Crystal & Space group & Case & Method & Remark & Result & experiment \\
\hline
CsCl-type CuZr & - & (111) biaxial strain, ε = +1.5% & LDA (VWN) & - & density of states within about 0.2 eV of the Fermi energy 1.421 states/eV per atom; average band velocity magnitude at EF 2.882 10⁵ m/s; largest local magnetic moment (spin contribution) 0.000 Bohr magnetons & - \\
Mo2Co & #225 & - & revPBE & not the ground state & density of states within about 0.2 eV of the Fermi energy 1.341 states/eV per atom; average band velocity magnitude at EF 3.284 10⁵ m/s; spin polarisation near the Fermi level 2.70 % & - \\
Ni2B & #140 & - & PBE & - & density of states within about 0.2 eV of the Fermi energy 0.587 states/eV per atom & - \\
ω-Ta & - & - & r2SCAN & - & density of states within about 0.2 eV of the Fermi energy 0.964 states/eV per atom; average band velocity magnitude at EF 4.816 10⁵ m/s & - \\
InAl3Sb4 & Pmm2 & - & r2SCAN & - & density of states within about 0.2 eV of the Fermi energy 0.576 states/eV per atom & - \\
simple cubic Sn & - & - & PBE & - & density of states within about 0.2 eV of the Fermi energy 0.596 states/eV per atom; average band velocity magnitude at EF 13.02 10⁵ m/s; Voigt–Reuss–Hill shear modulus 13.04 GPa; Hill-averaged Young's modulus 35.79 GPa; elastic tensor component C11 104.9 GPa; elastic tensor component C12 17.40 GPa & Sn (I41/amd): shear modulus = 18 GPa (cast); Sn (β, I41/amd): Young's modulus = 49.9 GPa (293 K) \\
CdSnP2 & #160 & - & LDA & - & density of states within about 0.2 eV of the Fermi energy 0.143 states/eV per atom & - \\
HfTaC2 & #166 & - & LAK & - & density of states within about 0.2 eV of the Fermi energy 0.249 states/eV per atom; average band velocity magnitude at EF 8.391 10⁵ m/s & - \\